Simulation summary

| crystal | space group | system | method | remark | result |
|---|---|---|---|---|---|
| amorphous Ga2O3 | - | O atom (bonded to 3 Ga at 1.85 to 2.09 Å), pristine structure from quench run 1 | LAK on r²SCAN geometries | such values missed their lab check; a learned potential made the glass | quadrupole coupling C_Q of ¹⁷O 4.71 MHz |
| oxidation of the Ge–Ge bond in the germanium cluster model GeHF2–GeH3 by peracetic acid in aqueous solution | - | with 3 extra water molecules treated explicitly, 1 mol L⁻¹ etchant, oxidation via a multistep mechanism | PBE0-D3(BJ)/SMD//B3LYP-D4 | this method missed its lab check | Gibbs energy of the reactant complex relative to the separated reactants (25 °C) 23.1 kJ/mol; Gibbs energy of the intermediate relative to the separated reactants (adduct, 25 °C) 44.1 kJ/mol; Gibbs energy of the second transition state relative to the separated reactants (2 Ge-O bonds form, Ge-Ge breaks and O-O breaks, 25 °C) 96.9 kJ/mol; Gibbs energy of the product complex relative to the separated reactants (25 °C) -344.6 kJ/mol |
| H2S-covered zinc-blende ZnS(110) (one molecule per topmost Zn, degree of dissociation into SH and H equal to 1/3) | - | band of the S-H stretch of SH2 bonded to Zn (the 2nd highest in wavenumber of 6 such; 3 modes per cell), A_cell = 1.2 nm² | PBEsol | not checked against measurements | infrared intensity (per cell, field normal to the surface) 24 km/mol |
| H-terminated Si(100)-(2×1) (one H per dimer atom) | - | etch step (*O)2(*SiH)SiH + F2(g) → (*O)(*SiH)SiHF + *OF (F2 breaking the Si-O back bond; O inserted in two of its back bonds), 1.18 nm² slab model | RPBE//r²SCAN+rVV10 | not checked against measurements | reaction energy (from the separated reactants to the product) -1.32 eV |
| zinc-blende SiGe | F-43m | B on Ge's site next to interstitial H, an ordered alloy, charge -1, spin 1/2, about C3v symmetry, nucleus: Si with 4 Ge at 2.40 Å, 8.09 Å from the atom with the most spin, mean of 3 alike | PBEsol on HSE06 geometries | this charge is never the stable one; probably depends on the cell's size | net spin on the atom (in its Voronoi cell) 0.010 electrons |
| rock-salt TiN | Fm-3m | O on N's site next to a vacancy of N, in the lowest form on its migration path | RPBE | a rival form or path lies close; not checked against measurements | lowest principal value of the elastic dipole (positive if it expands the crystal) 1.1 eV; middle principal value of the elastic dipole (positive if it expands the crystal) 1.3 eV; highest principal value of the elastic dipole (positive if it expands the crystal) 1.5 eV |
| orthorhombic Ge4 Hf3 Ni4 | Immm, No. 71 | r2SCAN-optimized geometry with lattice parameters a < b < c | HSE06 + Boltzmann transport with a constant mean free path | the same calculation in r2SCAN missed its lab check; so anisotropic that a polycrystal's value can lie far from the mean | ordinary weak-field Hall coefficient at 295 K (negative if electron-like) (field along a) 5.51 ×10⁻¹⁰ m³/C; ordinary weak-field Hall coefficient at 295 K (negative if electron-like) (field along b) -10.0 ×10⁻¹⁰ m³/C; ordinary weak-field Hall coefficient at 295 K (negative if electron-like) (field along c) 27.5 ×10⁻¹⁰ m³/C; ordinary weak-field Hall coefficient at 295 K (negative if electron-like) (averaged over directions) 7.68 ×10⁻¹⁰ m³/C |
| monoclinic IGZO | P2/m, No. 10 | V_In-Si_Ga pair, Ga and Zn ordered in rows, charge -2, on the In site with 6 O at 2.15 to 2.21 Å, atom: O with 1 Zn at 1.89 Å and 2 In at 2.05 to 2.06 Å, 2.4 Å from the defect | r²SCAN | - | Bader charge of O (ground state) -1.25 e; change in the Bader charge of O (from the perfect crystal) 0.03 e |